DFT results

compound	symmetry	system	functional	remark	result
NiAg2Cu2Ir2	P1	P1 order with 46% unlike pairs	DFT-r2SCAN	-	formation energy 0.25 eV/atom
LiYbAg2P2	P-3m1, trigonal	-	DFT-r2SCAN	-	density of states within about 0.2 eV of the Fermi level 0.967 states/eV per atom; shear modulus (Hill average) 31.92 GPa; Young's modulus (Hill average) 84.01 GPa; elastic constant C11 154.7 GPa; elastic constant C12 64.40 GPa; elastic constant C13 39.11 GPa
C5N4	R3c, rhombohedral	-	mTASK	-	onset of strong absorption (10 per μm) 7.712 eV; reflectance at 589 nm 5.306 %; refractive index at 589 nm 1.599; extinction coefficient at 589 nm 0.000; refractive index at 193 nm 1.913; extinction coefficient at 193 nm 0.000
ScCoC	P42/mmc	spins alternating (001) planes	r²SCAN-L	doubtful	net magnetic moment 0.00 μB/atom
HfTaSTe3	P3m1, trigonal	-	MS-PBEl	-	calculated band gap 0.00 eV
CoCuAl2	I4/mmm, tetragonal	-	AM05	-	density of states within about 0.2 eV of the Fermi level 0.481 states/eV per atom
AgAu7CuSn2	Cm, monoclinic	-	DFT-HSE06	-	calculated band gap 0.00 eV
carbon dioxide phase III	-	external pressure of 4 GPa	HSE06+D3	-	calculated smallest direct gap 9.417 eV; hole mass (harmonic mean over directions) 2.169 m_e
NdSF	P4/nmm	-	revM06	-	net magnetic moment 1.00 μB/atom
Pd2Zn3	P-3m1, trigonal	+2% (0001) biaxial strain	DFT-r2SCAN	-	strain normal to the (0001) plane -1.319 %
ordered Ga0.5Al0.5As0.5Sb0.5	Pmc21, orthorhombic	-	DFT-PBEsol	without LO-TO splitting	highest zone-center phonon frequency 347 cm-1
K3BrI2	Imm2, orthorhombic	-	PET-OMAD-S (machine-learned potential)	-	formation energy -1.56 eV/atom
ordered NaBa0.5Sr0.5BO3	Cm, monoclinic	-1% (100) biaxial strain	DFT-PBEsol	-	calculated smallest direct gap 3.784 eV
Ta2Cr3Ru	R-3m	-	MS0	-	density of states within about 0.2 eV of the Fermi level 1.290 states/eV per atom
Cd2Hg2STe3	P3m1	+1% biaxial strain in the (0001) plane	rMS-RPBEl	-	volume 33.9 Å³/atom
Te2SeSO8	Cm, monoclinic	-	DFT-r2SCAN	-	hole mass (harmonic mean over directions) 3.493 m_e